| Formula | Space group | Case | Functional | Remark | Work function [eV] |
|---|---|---|---|---|---|
| trigonal rhodium nickel selenide RhNi3Se8 | P-3m1, no. 164 | isolated sheet, thickness 1 layer | HSE06+D3(BJ) | - | 5.7 |
| Sc2PdCu | P4/mmm | (110) surface, 6.9 Å film | DFT-HSE06 | - | 3.4 |
| (1 1 0) monoclinic platinum boride Pt5B2 surface | C2/c, no. 15 | 9.0 Å thick film | DFT-PBEsol | - | 5.2 |
| (10-10) hexagonal hafnium iridium aluminum silicide Hf3IrAl3Si2 surface | P-62m, no. 189 | 17.0 Å thick film | optB88-vdW | - | 3.8 |
| (0 0 1) orthorhombic La-Pd-Au compound LaPd2Au surface | Pmma, no. 51 | 20.5 Å thick film | SOGGA | - | 3.8 |
| Pt4Pd3 | Immm | (100) surface, 5.5 Å film | DFT-PBEsol | - | 5.3 |
| (1 1 0) tetragonal Sr-Ca compound Sr5Ca surface | P4/mmm, no. 123 | 13.1 Å thick film | DFT-r2SCAN | - | 2.6 |
| (1 0 0) tetragonal Mn-Ga compound Mn2Ga5 surface | P4/mbm, no. 127 | 4.3 Å thick film | DFT-HSE06 | doubtful | 4.1 |